A Mn$_{\mathrm{Co}}^{0}$ center in trigonal Mn-Fe-Co compound MnFe$_{4}$Co (P3m1) (simulation box of 54 atoms) was studied in r2SCAN+rVV10, where its N(E) within ~0.4 eV of E$_{F}$ equals 1.245 states/eV per atom.

Within r²SCAN, a Sc$_{\mathrm{Ca}}$ center in rhombohedral calcium copper selenide CaCu$_{3}$Se$_{3}$ (R$\bar{3}$) (on 1 of 4 sublattice sites) is found to have a N(E) within ~0.4 eV of E$_{F}$ of 0.552 states/eV per atom.

A Ta$_{\mathrm{Hf}}$ center (4-fold site) in trigonal hafnium palladium arsenide Hf$_{6}$PdAs$_{2}$ (P31m) (on 1 of 18 sublattice sites) was studied in HSE, where its N(E) within ~0.4 eV of E$_{F}$ equals 0.439 states/eV per atom.

Within HSE, Y2Ni4AlSi3 (P-4m2) is found to have a N(E) within ~0.4 eV of E$_{F}$ of 0.438 states/eV per atom.

Within GGA-PBEsol, tetragonal U$_{4}$N$_{4}$ICl$_{3}$ (I4mm) (remark: doubtful) is found to have a N(E) within ~0.4 eV of E$_{F}$ of 1.477 states/eV per atom and a near-E$_{F}$ spin polarization of 93.03 %.

A V$_{\mathrm{Zn}}^{0}$ center (site 3 of 4) in triclinic Zn-Ga compound Zn$_{7}$Ga$_{3}$ (P$\bar{1}$) (simulation box of 30 atoms) was studied in HSE, where its N(E) within ~0.4 eV of E$_{F}$ equals 0.233 states/eV per atom.

A Te$_{\mathrm{Se}}$ center (3-fold site) in cubic Sb$_{5}$Se$_{8}$ (F$\bar{4}$3m) (on 1 of 32 sublattice sites) was studied in r²SCAN (remark: doubtful: the cells may differ in a second way, such as a distortion that only some of them made, so their differences needn't come from the stated change), where its N(E) within ~0.4 eV of E$_{F}$ equals 0.205 states/eV per atom.

Within r²SCAN, a Pb$_{\mathrm{Al}}$ center in trigonal titanium niobium aluminum carbide Ti$_{5}$NbAl$_{2}$C$_{4}$ (P$\bar{3}$m1) (16.7% Pb doping) is found to have a N(E) within ~0.4 eV of E$_{F}$ of 0.316 states/eV per atom.